Calculated properties

PBEsol, of the electrons alone, at long wavelengths gives monoclinic SrMgZn4P4 (space group C2/m) a refractive index of 3.531 and a birefringence of 0.057.